First-principles data

PdV2Te6 in C2/m, sheet, 2 layers by r2SCAN+D3(BJ) → magnetization M 0.4 Bohr magnetons per atom
MoO4Zr in I41/amd by LDA → magnetization M 0.3 Bohr magnetons per atom
Ge2Mn3SiZr3 in P-62m, (10-10) surface, film thickness 17.0 Å by PBEsol → magnetization M 0.7 Bohr magnetons per atom
CoNi3Cu2 in Pmn21, (100) surface, 4.9 Å film by PBEsol → magnetization M 0.6 Bohr magnetons per atom
Co6Pd in I4/mmm, (1 0 0) surface, film thickness 6.3 Å by vdW-DF → magnetization M 1.5 Bohr magnetons per atom
CrRu2 in P63/mmc, (10-10) surface, film thickness 14.2 Å by r2SCAN (remark: doubtful: the run may have ended in a false, metastable or unconverged electronic or spin state) → magnetization M 0.1 Bohr magnetons per atom
MnNiSn in F-43m, (1 1 0) surface, film thickness 6.1 Å by HSE06 → magnetization M 1.5 Bohr magnetons per atom
Br7ClMo2 in Cm by HSE06 → magnetization M 0.2 Bohr magnetons per atom
orthorhombic gadolinium chromite by rMS-RPBEl (remark: not the ground state) → magnetization M 2.0 Bohr magnetons per atom
Fe3Ga2Re3 in Pmmm by r2SCAN → magnetization M 1.0 Bohr magnetons per atom
AsCrTe in Pca21, (1 0 0) surface, film thickness 6.3 Å by HSE12 → magnetization M 1.0 Bohr magnetons per atom
FeZn in P4/mmm, (110) surface, 8.9 Å film by r2SCAN+rVV10 → magnetization M 1.3 Bohr magnetons per atom